Q: What does TASK give for an O vacancy with added S near the interface of amorphous Al2O3 on amorphous In3GaZn2O8 (0.4 Å into the amorphous In3GaZn2O8 from interface 1) (remark: one site in one model; a metastable level in HSE06; the glass itself may hold the carrier; the passivant doesn't stay bonded at the defect; includes a wider rearrangement of the stack; the same calculation in HSE06 missed its lab check)?
A: The transition level above valence band of amorphous In3GaZn2O8 (+3/+2) is 0.16 eV.

Task: estimate the HISS result for interstitial O near the a-HfO2/a-In3GaZn2O8 interface (5.8 Å into the amorphous In3GaZn2O8 from interface 2, bonded to 1 O at charge +2, bonded to 1 Ga + 2 In + 1 Zn at charge -2) (remark: one site in one model; the defect moves or rebonds away from this site; not converged with the cell's size; the same calculation in HSE06 missed its lab check).
Answer: transition level above valence band of amorphous In3GaZn2O8 (0/-2) 2.08 eV